Crystal; Case; Theory; Remark; Shortest O–Zr bond length [Å]; Longest O–Zr bond [Å]; O–Hf bond length to the adsorbate [Å]
hydroxylated monoclinic ZrO2(001), with 7.5 bridging OH per nm²; "surface O atom (bonded to 2 Zr, and to Hf of the adsorbate; 0.1 Å below the adsorbate-free surface's top heavy atom; one of 2 alike) beside the adsorbed product of the step O-H* + O-Hf(NEtMe)3* → (O)2Hf(NEtMe)2* + HNEtMe (earlier: Hf(NEtMe)4 binds at O-H and loses NEtMe as HNEtMe), coverage 0.93 per nm²"; r2SCAN+rVV10; the product may have lower forms; 2.06; 2.16; 2.04